Computed values

Task: estimate the r²SCAN with semicore states result for a Ga atom (bonded to 5 O at 1.83 to 2.08 Å) in a-In–Ga–Zn–O with cation ratio In:Ga:Zn = 2:3:1 (quenched, defect-free, sample ID 6) (remark: such values missed their lab check; a learned potential made the glass).
Answer: ⁷¹Ga quadrupole coupling C_Q (eQV_zz/h) -28.4 MHz

Task: estimate the HSE06 on r²SCAN geometries result for a Ga atom (bonded to 4 O; 3.23 Å from the defect) at interstitial H (charge -1; as H on metal; nearest metals Ga at 1.6 Å, Ga at 2.5 Å, Zn at 2.6 Å, Ga at 2.9 Å and Ga at 3.1 Å) in amorphous Ga-Zn oxide (Ga:Zn = 2:1) (remark: such values missed their lab check; a learned potential made the glass; usually not the lowest form at this charge).
Answer: ⁷¹Ga quadrupole coupling C_Q (eQV_zz/h) 11.4 MHz

Task: estimate the LAK on r²SCAN geometries result for a Ga atom (bonded to 5 O; to 4 O without the defect; 2.43 Å from the defect) at interstitial H (charge -1; as a hydroxyl; nearest metals Ga at 2.4 Å, Ga at 2.4 Å, Ga at 2.6 Å, Ga at 2.6 Å and Ga at 2.6 Å) in amorphous Ga2O3 (a-Ga2O3) (remark: such values missed their lab check; a learned potential made the glass; metals trap two of the electrons; includes a lasting rearrangement of the glass).
Answer: ⁷¹Ga quadrupole coupling C_Q (eQV_zz/h) 3.9 MHz

Task: estimate the r²SCAN with semicore states result for a Ga atom (bonded to 4 O at 1.84 to 1.88 Å) in a-In–Ga–Zn–O with cation ratio In:Ga:Zn = 1:4:1 (quenched, defect-free, sample ID 6) (remark: such values missed their lab check; a learned potential made the glass).
Answer: ⁷¹Ga quadrupole coupling C_Q (eQV_zz/h) -10.3 MHz